With PET-OMat-S (machine-learned potential), we obtain for monoclinic Mg2BeCd2HgSe6 (Pm) a Voigt–Reuss–Hill shear modulus of 16.98 GPa, a VRH-averaged elastic modulus E of 45.46 GPa, a Poisson's ratio from the Hill-averaged bulk and shear moduli of 0.339, a longitudinal acoustic velocity (polycrystalline average) of 3.743 km/s, a transverse acoustic velocity vT in polycrystalline form of 1.848 km/s and a ΘD (elastic) of 206.8 K.